Calculated properties

Within r2SCAN+rVV10, tetragonal manganese hafnium selenide Mn2HfSe4 in P4122, No. 91 is found to have a density ρ of 6.06 g/cc, an energy above the convex hull of competing phases of 47 meV per atom and a crystal binding energy relative to isolated atoms of 4.64 eV atom⁻¹.

orthorhombic InMg4PSe4 in Pmn21, No. 31 was studied in r2SCAN+rVV10, where its density ρ equals 4.34 g/cc, its energy above the convex hull of competing phases equals 34 meV per atom and its crystal binding energy relative to isolated atoms equals 3.64 eV atom⁻¹.

Ca2MgO3 in Imm2 was studied in DFT (r2SCAN), where its density ρ equals 3.34 g/cc, its energy above the convex hull of competing phases equals 65 meV per atom and its crystal binding energy relative to isolated atoms equals 5.47 eV atom⁻¹.

Within DFT (r2SCAN), orthorhombic tantalum cobalt silicide TaCoSi2 in Pnnm, No. 58 is found to have a density ρ of 9.56 g/cc, an energy above the convex hull of competing phases of 46 meV per atom, a crystal binding energy relative to isolated atoms of 6.02 eV atom⁻¹ and a Fermi-level density of states of 0.45 per eV per atom.

Within DFT (r2SCAN), tetragonal Ti-Co-Cu-Ga compound Ti2Co3CuGa2 in P42/mcm, No. 132 is found to have a density ρ of 7.83 g/cc, a crystal binding energy relative to isolated atoms of 4.58 eV atom⁻¹ and a Fermi-level density of states of 0.44 per eV per atom.

MgZn2Be2Te5 in Pc was studied in r2SCAN+rVV10, where its density ρ equals 5.06 g/cc, its energy above the convex hull of competing phases equals 34 meV per atom and its crystal binding energy relative to isolated atoms equals 3.12 eV atom⁻¹.

B8O3S6 in C2 was studied in r2SCAN+rVV10, where its density ρ equals 2.27 g/cc, its energy above the convex hull of competing phases equals 28 meV per atom and its crystal binding energy relative to isolated atoms equals 5.63 eV atom⁻¹.

Within r2SCAN+rVV10, monoclinic ZrO7N2 in P21/m, No. 11 is found to have a density ρ of 2.94 g/cc, an energy above the convex hull of competing phases of 28 meV per atom and a crystal binding energy relative to isolated atoms of 4.84 eV atom⁻¹.

Within r2SCAN+rVV10, monoclinic CrGaGeS5 in P2/c, No. 13 is found to have a density ρ of 3.56 g/cc, an energy above the convex hull of competing phases of 29 meV per atom and a crystal binding energy relative to isolated atoms of 3.99 eV atom⁻¹.

Within DFT (r2SCAN), monoclinic yttrium zinc gallium oxide YZnGaO4 in P2/m, No. 10 is found to have a density ρ of 5.57 g/cc, an energy above the convex hull of competing phases of 48 meV per atom and a crystal binding energy relative to isolated atoms of 5.41 eV atom⁻¹.

orthorhombic cobalt silver tin germanide CoAgSnGe2 in Pmmn, No. 59 (no spin) was studied in DFT (r2SCAN), where its density ρ equals 8.13 g/cc, its crystal binding energy relative to isolated atoms equals 3.67 eV atom⁻¹ and its Fermi-level density of states equals 0.397 per eV per atom.

Within DFT (r2SCAN), orthorhombic rhenium osmium nitride Re3OsN in Pmm2, No. 25 is found to have a density ρ of 20.14 g/cc, an energy above the convex hull of competing phases of 17 meV per atom, a crystal binding energy relative to isolated atoms of 7.19 eV atom⁻¹ and a Fermi-level density of states of 0.41 per eV per atom.

rhombohedral strontium yttrium ruthenium oxide Sr3YRuO6 in R-3c, No. 167 was studied in DFT (r2SCAN), where its density ρ equals 5.79 g/cc, its energy above the convex hull of competing phases equals 20 meV per atom and its crystal binding energy relative to isolated atoms equals 5.79 eV atom⁻¹.

Within DFT (r2SCAN), trigonal Sc-Mg-Ni compound ScMgNi5 in P-3m1, No. 164 is found to have a density ρ of 6.70 g/cc, an energy above the convex hull of competing phases of 19 meV per atom, a crystal binding energy relative to isolated atoms of 4.45 eV atom⁻¹ and a Fermi-level density of states of 0.68 per eV per atom.

Within r2SCAN+rVV10, monoclinic praseodymium zirconium chloride PrZrCl7 in P21/c, No. 14 is found to have a density ρ of 2.96 g/cc and an energy above the convex hull of competing phases of 37 meV per atom.

orthorhombic calcium scandium aluminum antimonide Ca3ScAlSb4 in Cmc21, No. 36 was studied in DFT (r2SCAN), where its density ρ equals 4.35 g/cc, its energy above the convex hull of competing phases equals 59 meV per atom and its crystal binding energy relative to isolated atoms equals 3.66 eV atom⁻¹.

Within r2SCAN+rVV10, AgGa2As in P1 is found to have a density ρ of 6.70 g/cc, an energy above the convex hull of competing phases of 36 meV per atom, a crystal binding energy relative to isolated atoms of 3.27 eV atom⁻¹ and a Fermi-level density of states of 0.15 per eV per atom.

Within DFT (PBEsol), hexagonal magnesium chromium carbide MgCr2C in P63/mmc, No. 194 is found to have a density ρ of 4.90 g/cc, an energy above the convex hull of competing phases of 178 meV per atom and a Fermi-level density of states of 0.91 per eV per atom.

Within DFT (r2SCAN), cubic Ti-W compound TiW3 in Fm-3m, No. 225 is found to have a density ρ of 15.77 g/cc, an energy above the convex hull of competing phases of 35 meV per atom, a crystal binding energy relative to isolated atoms of 7.19 eV atom⁻¹ and a Fermi-level density of states of 0.78 per eV per atom.

Within DFT (r2SCAN), YMn2GeSi in I4mm is found to have a density ρ of 5.72 g/cc, an energy above the convex hull of competing phases of 4 meV per atom, a crystal binding energy relative to isolated atoms of 4.43 eV atom⁻¹ and a Fermi-level density of states of 0.69 per eV per atom.

orthorhombic Ca-Hf-Pd compound CaHf5Pd in Pmma, No. 51 was studied in DFT (r2SCAN), where its density ρ equals 11.12 g/cc, its energy above the convex hull of competing phases equals 58 meV per atom, its crystal binding energy relative to isolated atoms equals 5.60 eV atom⁻¹ and its Fermi-level density of states equals 0.60 per eV per atom.

Within DFT (r2SCAN), trigonal Mg-Hf-Rh compound Mg2HfRh3 in P-3m1, No. 164 is found to have a density ρ of 9.59 g/cc, an energy above the convex hull of competing phases of 5 meV per atom, a crystal binding energy relative to isolated atoms of 5.17 eV atom⁻¹ and a Fermi-level density of states of 0.28 per eV per atom.

Within r2SCAN+rVV10, YNiTiS5 in P3 is found to have a density ρ of 3.71 g/cc, an energy above the convex hull of competing phases of 73 meV per atom, a crystal binding energy relative to isolated atoms of 5.10 eV atom⁻¹ and a Fermi-level density of states of 0.16 per eV per atom.

In the lab, CoF2 (P42/mnm) shows a density of 4.43 g/cm³. orthorhombic cobalt fluoride CoF2 in Pbca, No. 61 was studied in r2SCAN+U, where its density ρ equals 4.41 g/cc.

Within DFT (r2SCAN), cubic cesium magnesium germanide Cs2MgGe4 in F-43m, No. 216 is found to have a density ρ of 4.27 g/cc, an energy above the convex hull of competing phases of 43 meV per atom and a crystal binding energy relative to isolated atoms of 2.89 eV atom⁻¹.

V4N3 in Pbam was studied in DFT (r2SCAN), where its density ρ equals 6.16 g/cc, its energy above the convex hull of competing phases equals 150 meV per atom, its crystal binding energy relative to isolated atoms equals 5.82 eV atom⁻¹ and its Fermi-level density of states equals 0.32 per eV per atom.

Measurements on FeF3 (hexagonal) find a density of 3.52 g/cm³. Within r2SCAN+U, tetragonal iron fluoride FeF3 in P42/mnm, No. 136 is found to have a density ρ of 3.66 g/cc and an energy above the convex hull of competing phases of 40 meV per atom.

tetragonal Ti-Ta-Fe-Sn compound TiTaFe4Sn2 in P4/mmm, No. 123 was studied in DFT (r2SCAN), where its density ρ equals 9.84 g/cc, its energy above the convex hull of competing phases equals 53 meV per atom, its crystal binding energy relative to isolated atoms equals 4.80 eV atom⁻¹ and its Fermi-level density of states equals 0.52 per eV per atom.

Within DFT (r2SCAN), orthorhombic barium copper nitride BaCuN in Pnma, No. 62 (no spin) is found to have a density ρ of 5.69 g/cc and a crystal binding energy relative to isolated atoms of 4.06 eV atom⁻¹.

Within DFT (r2SCAN), triclinic barium manganese aluminum nitride Ba2MnAlN3 in P-1, No. 2 is found to have a density ρ of 5.57 g/cc, an energy above the convex hull of competing phases of 104 meV per atom and a crystal binding energy relative to isolated atoms of 4.52 eV atom⁻¹.

Within r2SCAN+U, monoclinic Tc2CrO2F7 in C2, No. 5 is found to have a density ρ of 4.55 g/cc and an energy above the convex hull of competing phases of 6 meV per atom.

Within DFT (r2SCAN), tetragonal iridium palladium germanide Ir2PdGe in I4/mcm, No. 140 is found to have a density ρ of 16.16 g/cc, an energy above the convex hull of competing phases of 116 meV per atom, a crystal binding energy relative to isolated atoms of 5.72 eV atom⁻¹ and a Fermi-level density of states of 0.61 per eV per atom.